According to RPBE, a two-dimensional (2D) nanosheet of CuSnO2 (biaxial strain ε∥ = +1.6%) has a mean density of states in a window of roughly ±0.2 eV centred on EF of 0.412 states/eV per atom, an energy difference ΔE with respect to the unstrained lattice of 5.749 meV per atom and a mean normal membrane stress (tension positive) of 1.384 N/m.
At the LDA (VWN) level, Co2SiGe [P4/mmm] (+2% uniaxial strain along [110], other dimensions held) shows a mean density of states in a window of roughly ±0.2 eV centred on EF of 0.915 states/eV per atom, a Fermi-surface average of vF of 2.837 10⁵ m/s, a degree of spin polarisation around EF of -45.25 % and a maximum site-projected spin moment of 0.512 μ_B.
At the GGA-PBE level, TiNbAlC [P-3m1, No. 164] (under uniaxial strain of -1.2% in the [1-100] direction) (remark: doubtful: the k-mesh, or the interpolation on it, may be too coarse) shows a mean density of states in a window of roughly ±0.2 eV centred on EF of 0.308 states/eV per atom.
At the GGA-PBE level, brezinaite (Cr3S4) [C2/m] (remark: not the ground state) shows a mean density of states in a window of roughly ±0.2 eV centred on EF of 0.389 states/eV per atom, a degree of spin polarisation around EF of 11.95 % and a maximum site-projected spin moment of 2.908 μ_B. Experimentally, it has an ordered moment of 2.3 μB (monoclinic, for Cr, neutron diffraction).